When tungsten on the hafnium site paired with silicon on the hafnium site (WHf–SiHf) in m-HfO2 (net spin moment: 2 μB for charge -2, 1 μB for charge -3, metastable defect configuration for charge -2) is calculated with HSE06 (remark: the pair isn't bound at some charges; such energies were too low in their lab check), the vertical photoionization energy (electron release from charge -3) is 1.09 eV.